Calculated properties

Ni2RhAl3 [P3m1] | MACE-MPA-0 (machine-learned potential) | Hill shear modulus: 54.91 GPa | E_Hill: 145.3 GPa | elastic constant C11: 189.3 GPa | elastic constant C12: 99.11 GPa | elastic constant C13: 92.48 GPa | elastic constant C33: 307.6 GPa
Al2GaPAs2 [Imm2], sheared by +4.5% between the [100] and [001] axes | DFT (LDA) | hole conductivity effective mass (directional harmonic mean): 0.232 m₀ | energy relative to the unstrained structure: 7.794 meV per atom | shear component of the stress tensor: 2.571 GPa
Zr2SnSe6 [P-31m] | HSE12 | calculated lowest direct band-gap energy E_dir: 1.083 eV
TiPdTe4 [Cm] | optB88-vdW | mean density of states in a window of roughly ±0.2 eV centred on EF: 0.415 states/eV per atom
Ca2SiO4 [P21/m] | DFT-HSE06 | calculated lowest direct band-gap energy E_dir: 6.387 eV
thortveitite-type Mg2P2O7 | DFT-HSE06 | calculated bandgap energy: 7.56 eV
ZrNi2Si2 [I4/mmm], under biaxial strain of +2% in the (001) plane | vdW-DF | calculated bandgap energy: 0.00 eV
W5Se8 [C2/m] | DFT-PBEsol | average volume per atom: 19.2 Å^3/atom
MoP [P63/mmc] | DFT (LDA) | mean density of states in a window of roughly ±0.4 eV centred on EF: 0.425 states/eV per atom
PbSiTeO6 [P-6c2] | MACE-MPA-0 (machine-learned potential) | enthalpy of formation: -1.81 eV per atom
CsGeSbBr6 [P312] | DFT-PBEsol | enthalpy of formation: -1.02 eV per atom
Cs2NbI6 [Fm-3m], under biaxial strain of +2.4% in the (110) plane | PBEsol+DMFT | largest screened d-shell local moment in the paramagnetic phase: 1.001 Bohr magnetons | max. instantaneous d moment: 1.744 Bohr magnetons
Rb2InH5 [P4/mmm], in the unit cell of K2InH5 | DFT-HSE06 | calculated lowest direct band-gap energy E_dir: 2.665 eV
K4HClBr2 [P2/m] | r2SCAN-L | average electron effective mass: 0.84 m₀
Fe2Co7Pd3 [Cm] | SevenNet-0 (machine-learned potential) (remark: doubtful: it relaxed to a cell whose proportions differ from the given one's by over 8%) | average volume per atom: 12.3 Å^3/atom
AsS2 [Pa-3] | LDA (VWN) (remark: doubtful: it includes the strain energy of another functional's geometry) | total energy with respect to the C2/m structure: 240.4 meV per atom
Ca3MoO6 [C2/m] | DFT-HSE06 | calculated lowest direct band-gap energy E_dir: 3.804 eV
C4H12CuN2O6 [C2/c] | r2SCAN+D3(BJ) | magnetic moment: 0.04 Bohr magnetons per atom
CuCo5 [Cmmm], under biaxial strain of +2.25% in the (100) plane | DFT-HSE06 (remark: doubtful: the cells may be in different spin or electronic states, so their differences needn't come from the stated change) | mean density of states in a window of roughly ±0.2 eV centred on EF: 0.316 states/eV per atom | degree of spin polarisation around EF: -37.41 % | maximum local spin moment: 2.123 Bohr magnetons
HfZrMo4O16 [C2] | evGW0@r2SCAN | photon energy at which the absorption coefficient reaches 10 μm⁻¹: 5.236 eV | reflectivity at 589 nm: 13.71 % | n at 589 nm: 2.176 | extinction coefficient at 589 nm: 0.000 | n at 193 nm: 3.034 | extinction coefficient at 193 nm: 1.225
Ta2Co8NiGa [P3m1] | TM | mean density of states in a window of roughly ±0.4 eV centred on EF: 1.213 states/eV per atom | degree of spin polarisation around EF: -29.04 % | maximum local spin moment: 1.568 Bohr magnetons
Y2NiSnO6 [P4/mmm] | DFT-PBEsol | enthalpy of formation: -2.14 eV per atom
Pt2AgS4 [P2/m] | MACE-MPA-0 (machine-learned potential) | enthalpy of formation: -0.29 eV per atom
InAl5Sb6 [Pm], under biaxial strain of -0.5% in the (001) plane | HSE06@PBE | calculated bandgap energy: 1.60 eV